r2SCANh+SOC run on Se3Sr (space group No. 7) finished: calculated smallest direct gap = 1.400 eV
AM05 run on Cl4Rb2Yb (space group No. 139) (remark: 4f levels left out) finished: calculated smallest direct gap = 5.044 eV